At the r²SCAN level, PtPd₄Co [C2/m] shows a 3d-projected electron count per Co site in the occupied bands of 7.5, a centroid of the occupied Co 3d PDOS (EF = 0) of -2.72 eV, a 4d-projected electron count per Pd site in the occupied bands of 9.3, a centroid of the occupied Pd 4d PDOS (EF = 0) of -2.80 eV, a 5d-projected electron count per Pt site in the occupied bands of 9.0 and a centroid of the occupied Pt 5d PDOS (EF = 0) of -3.17 eV. At the r²SCAN level, ZnMnRbH₆ [P6̄m2] shows a 4p-projected electron count per Rb site in the occupied bands of 6.0, an occupied Rb 4p band centre relative to the VBM of -11.83 eV, a 3d-projected electron count per Mn site in the occupied bands of 5.9, an occupied Mn 3d band centre relative to the VBM of -2.61 eV, a 3d-projected electron count per Zn site in the occupied bands of 10 and an occupied Zn 3d band centre relative to the VBM of -7.56 eV. According to r²SCAN+rVV10, TlGaZrBr6 [P-31c] has a 4d-projected electron count per Zr site in the occupied bands of 2.5, a 4p-projected electron count per Br site in the occupied bands of 5.3 and an occupied Br 4p band centre relative to the VBM of -2.49 eV. At the r²SCAN level, Ir₂RhFe₂Y₂B₄ [Fmmm] shows a 5d-projected electron count per Ir site in the occupied bands of 7.8, a centroid of the occupied Ir 5d PDOS (EF = 0) of -4.33 eV, a 2p-projected electron count per B site in the occupied bands of 2.6 and a centroid of the occupied B 2p PDOS (EF = 0) of -4.28 eV. According to r²SCAN+rVV10, Cu₂BaTe₂ [Pnma] has a 5p-projected electron count per Ba site in the occupied bands of 6.0, an occupied Ba 5p band centre relative to the VBM of -14.05 eV, a 3d-projected electron count per Cu site in the occupied bands of 9.9, an occupied Cu 3d band centre relative to the VBM of -2.71 eV, a 5s-projected electron count per Te site in the occupied bands of 1.8 and an occupied Te 5s band centre relative to the VBM of -11.78 eV. At the r²SCAN level, europium borate [P1̄] shows a 5d-projected electron count per Eu site in the occupied bands of 1.1, an occupied Eu 5d band centre relative to the VBM of -3.50 eV, a 4f-projected electron count per Eu site in the occupied bands of 6.2, an occupied Eu 4f band centre relative to the VBM of -1.10 eV, a 2p-projected electron count per B site in the occupied bands of 1.0 and an occupied B 2p band centre relative to the VBM of -4.64 eV. According to r²SCAN, AuPdYCa [F4̄3m] has a 4d-projected electron count per Y site in the occupied bands of 2.2, a centroid of the occupied Y 4d PDOS (EF = 0) of -2.33 eV, a 4d-projected electron count per Pd site in the occupied bands of 9.5, a centroid of the occupied Pd 4d PDOS (EF = 0) of -3.01 eV, a 5d-projected electron count per Au site in the occupied bands of 9.7 and a centroid of the occupied Au 5d PDOS (EF = 0) of -5.08 eV. According to r²SCAN, Pt₂TaTi [P4/mmm] has a 3d-projected electron count per Ti site in the occupied bands of 2.9, a centroid of the occupied Ti 3d PDOS (EF = 0) of -2.10 eV, a 5d-projected electron count per Ta site in the occupied bands of 4.0, a centroid of the occupied Ta 5d PDOS (EF = 0) of -2.81 eV, a 5d-projected electron count per Pt site in the occupied bands of 8.8 and a centroid of the occupied Pt 5d PDOS (EF = 0) of -4.30 eV. According to r²SCAN, SnPdRhNi [I4̄m2] has a 3d-projected electron count per Ni site in the occupied bands of 8.8, a centroid of the occupied Ni 3d PDOS (EF = 0) of -1.77 eV, a 4d-projected electron count per Rh site in the occupied bands of 8.5, a centroid of the occupied Rh 4d PDOS (EF = 0) of -2.49 eV, a 4d-projected electron count per Pd site in the occupied bands of 9.3 and a centroid of the occupied Pd 4d PDOS (EF = 0) of -3.58 eV. At the r²SCAN+rVV10 level, AuTlBr₂ [C2/m] shows a 6s-projected electron count per Tl site in the occupied bands of 1.9, an occupied Tl 6s band centre relative to the VBM of -4.13 eV, a 6p-projected electron count per Tl site in the occupied bands of 0.9, a 5d-projected electron count per Au site in the occupied bands of 9.7, an occupied Au 5d band centre relative to the VBM of -2.09 eV and a 4p-projected electron count per Br site in the occupied bands of 5.3. At the r²SCAN level, Al₄Fe₅Mn [Pmm2] shows a 3d-projected electron count per Mn site in the occupied bands of 5.7, a centroid of the occupied Mn 3d PDOS (EF = 0) of -2.75 eV, a 3d-projected electron count per Fe site in the occupied bands of 6.8, a centroid of the occupied Fe 3d PDOS (EF = 0) of -2.72 eV, a 3p-projected electron count per Al site in the occupied bands of 2.5 and a centroid of the occupied Al 3p PDOS (EF = 0) of -4.12 eV. At the r²SCAN+rVV10 level, C15H12AuNO2 [P-1] shows a 2p-projected electron count per N site in the occupied bands of 3.2, an occupied N 2p band centre relative to the VBM of -5.54 eV, a 1s-projected electron count per H site in the occupied bands of 0.7, an occupied H 1s band centre relative to the VBM of -5.55 eV, a 5d-projected electron count per Au site in the occupied bands of 9.5 and an occupied Au 5d band centre relative to the VBM of -2.32 eV. According to r²SCAN, PdNi₂Mn [P4/mmm] has a 3d-projected electron count per Mn site in the occupied bands of 5.6, a centroid of the occupied Mn 3d PDOS (EF = 0) of -2.55 eV, a 3d-projected electron count per Ni site in the occupied bands of 8.8, a centroid of the occupied Ni 3d PDOS (EF = 0) of -1.86 eV, a 4d-projected electron count per Pd site in the occupied bands of 9.3 and a centroid of the occupied Pd 4d PDOS (EF = 0) of -3.54 eV. According to r²SCAN+rVV10, C19H15N2P [P-1] has a 2p-projected electron count per N site in the occupied bands of 3.8 and an occupied N 2p band centre relative to the VBM of -4.66 eV. At the r²SCAN level, In₅Ag₃Ba₂ [Ibam] shows a 5p-projected electron count per In site in the occupied bands of 2.4 and a centroid of the occupied In 5p PDOS (EF = 0) of -2.27 eV. At the r²SCAN level, GdRu2SiP [I4mm] shows a 3p-projected electron count per Si site in the occupied bands of 2.7, a centroid of the occupied Si 3p PDOS (EF = 0) of -3.96 eV, a 3p-projected electron count per P site in the occupied bands of 3.4 and a centroid of the occupied P 3p PDOS (EF = 0) of -4.98 eV. At the r²SCAN level, Pt₂MgSi [Cmcm] shows a 5d-projected electron count per Pt site in the occupied bands of 9.1, a centroid of the occupied Pt 5d PDOS (EF = 0) of -3.99 eV, a 3p-projected electron count per Si site in the occupied bands of 3.0 and a centroid of the occupied Si 3p PDOS (EF = 0) of -5.08 eV. At the r²SCAN level, InAgZr₄ [Cmmm] shows a 5p-projected electron count per In site in the occupied bands of 2.5 and a centroid of the occupied In 5p PDOS (EF = 0) of -2.43 eV. According to r²SCAN, In₂Ni₃Ti₂ [R3̄m] has a 5p-projected electron count per In site in the occupied bands of 2.5 and a centroid of the occupied In 5p PDOS (EF = 0) of -3.59 eV. According to r²SCAN, RhLaGe [P2₁/c] has a 5d-projected electron count per La site in the occupied bands of 2.1, a centroid of the occupied La 5d PDOS (EF = 0) of -2.15 eV, a 4f-projected electron count per La site in the occupied bands of 0.2, a centroid of the occupied La 4f PDOS (EF = 0) of -1.71 eV, a 4d-projected electron count per Rh site in the occupied bands of 8.3 and a centroid of the occupied Rh 4d PDOS (EF = 0) of -2.52 eV. At the r²SCAN level, TaO₅As [Pnma] shows a 5d-projected electron count per Ta site in the occupied bands of 2.3, an occupied Ta 5d band centre relative to the VBM of -3.92 eV, a 4s-projected electron count per As site in the occupied bands of 0.5, an occupied As 4s band centre relative to the VBM of -9.12 eV, a 4p-projected electron count per As site in the occupied bands of 1.1 and an occupied As 4p band centre relative to the VBM of -5.14 eV. According to r²SCAN, CaCu2Ga3 [P6/mmm] has a 3d-projected electron count per Cu site in the occupied bands of 9.7, a centroid of the occupied Cu 3d PDOS (EF = 0) of -3.59 eV, a 4s-projected electron count per Ga site in the occupied bands of 1.1, a centroid of the occupied Ga 4s PDOS (EF = 0) of -6.95 eV, a 4p-projected electron count per Ga site in the occupied bands of 2.7 and a centroid of the occupied Ga 4p PDOS (EF = 0) of -3.52 eV. According to r²SCAN+rVV10, HfP₂S₇ [Fddd] has a 5d-projected electron count per Hf site in the occupied bands of 2.6, a 3p-projected electron count per P site in the occupied bands of 2.8, a 3p-projected electron count per S site in the occupied bands of 4.5 and an occupied S 3p band centre relative to the VBM of -2.62 eV. At the r²SCAN level, Ga₄WTi₅ [P4/mmm] shows a 3d-projected electron count per Ti site in the occupied bands of 2.9, a centroid of the occupied Ti 3d PDOS (EF = 0) of -1.67 eV, a 5d-projected electron count per W site in the occupied bands of 5.1, a centroid of the occupied W 5d PDOS (EF = 0) of -1.82 eV, a 4s-projected electron count per Ga site in the occupied bands of 1.1 and a centroid of the occupied Ga 4s PDOS (EF = 0) of -7.11 eV.